DFT results

Calculations on ordered CuSn₀.₅Ge₀.₅O₃ in Pmm2 with MS0 (remark: not the ground state) yield a total magnetic moment per atom of 0.2 Bohr magnetons per atom.